First-principles data

Within DD-r2SCAN, P_O in monoclinic hafnium oxide (O site with Hf coordination number 4 and average bond distance 2.20 Å, supercell moment 0 μB for charge +5, 1 μB for charge +4, metastable atomic arrangement for charge +5) (remark: it has rearranged away from the named sites; one charge is never the lowest (negative U); an unsure charge correction; the host also self-traps holes; such values missed their lab check) is found to have a vertical emission energy if radiative (hole capture at charge +4) of 0.42 eV and a vertical photoionization energy (hole release from charge +5) of 5.08 eV. Within HISS, Si_i-Sn_Si in diamond cubic silicon [Fd-3m] (spin state with total moment 1 μB for defect charge +1 and 0 μB for defect charge 0, metastable form of the defect at charge +1) (remark: one charge is never the lowest (negative U); it has rearranged away from the named sites; the pair isn't bound at some charges; such values missed their lab check) is found to have a vertical emission energy if radiative (electron capture at charge +1) of 0.27 eV, a vertical photoionization energy (electron release from charge 0) of 1.12 eV, a vertical emission energy if radiative (hole capture at charge 0) of 0.30 eV and a vertical photoionization energy (hole release from charge +1) of 1.15 eV. Rh_Si in 4H-silicon carbide [P63mc] (at a hexagonal (h) Si lattice site, total spin moment 1 μB in the 0 charge state and 2 μB in the -1 charge state) was studied in r²SCAN (remark: such energies were too low in their lab check), where its vertical emission energy if radiative (electron capture at charge 0) equals 0.49 eV, its vertical photoionization energy (electron release from charge -1) equals 1.06 eV, its vertical emission energy if radiative (hole capture at charge -1) equals 1.55 eV and its vertical photoionization energy (hole release from charge 0) equals 2.12 eV. Within r²SCAN, Pt_i in β-silicon nitride [P63/m] (N↑ − N↓ equivalent to 0 μB at q = +2 and 1 μB at q = +1) (remark: the spin is unsure; a lower electronic state was found; such energies were too low in their lab check) is found to have a vertical emission energy if radiative (electron capture at charge +2) of 3.68 eV and a vertical photoionization energy (hole release from charge +2) of 1.30 eV. Within HSE, P_Al in α-alumina [R-3c] (N↑ − N↓ equivalent to 1 μB at q = +1 and 0 μB at q = 0) (remark: one charge is never the lowest (negative U); such energies were too low in their lab check) is found to have a vertical emission energy if radiative (electron capture at charge +1) of 1.88 eV, a vertical photoionization energy (electron release from charge 0) of 5.42 eV, a vertical emission energy if radiative (hole capture at charge 0) of 2.70 eV and a vertical photoionization energy (hole release from charge +1) of 6.24 eV. Within DD-r2SCAN, Mn_La in A-lanthanum oxide (N↑ − N↓ equivalent to 2 μB at q = +2 and 3 μB at q = +1) (remark: one charge is never the lowest (negative U); such values missed their lab check) is found to have a vertical emission energy if radiative (electron capture at charge +2) of 2.70 eV and a vertical photoionization energy (electron release from charge +1) of 5.73 eV. Within HISS, interstitial Pt in α-quartz SiO2 [P3221] (net spin 0 μB at charge +2 and 1 μB at charge +1) (remark: a lower electronic state was found; such values missed their lab check) is found to have a vertical emission energy if radiative (electron capture at charge +2) of 4.39 eV, a vertical photoionization energy (electron release from charge +1) of 7.89 eV, a vertical emission energy if radiative (hole capture at charge +1) of 1.08 eV and a vertical photoionization energy (hole release from charge +2) of 4.59 eV. W on Ga's site in beta-Ga2O3 [C2/m] (on the Ga site with 6 O neighbours at a mean 2.00 Å, net spin 0 μB at charge +3 and 1 μB at charge +2) was studied in HSE (remark: the host also self-traps holes; such energies were too low in their lab check), where its vertical emission energy if radiative (hole capture at charge +2) equals 0.85 eV and its vertical photoionization energy (hole release from charge +3) equals 3.09 eV. Within DD-r2SCAN, Os_Zr in monoclinic zirconia [P21/c] (N↑ − N↓ equivalent to 3 μB at q = +1 and 2 μB at q = 0) (remark: such values missed their lab check) is found to have a vertical emission energy if radiative (electron capture at charge +1) of 2.01 eV and a vertical photoionization energy (electron release from charge 0) of 3.75 eV. Within DD-r2SCAN, Mo_i in wurtzite gallium nitride (N↑ − N↓ equivalent to 2 μB at q = +2 and 1 μB at q = +1) (remark: such values missed their lab check) is found to have a vertical emission energy if radiative (electron capture at charge +2) of 0.30 eV, a vertical photoionization energy (electron release from charge +1) of 1.70 eV, a vertical emission energy if radiative (hole capture at charge +1) of 1.99 eV and a vertical photoionization energy (hole release from charge +2) of 3.39 eV.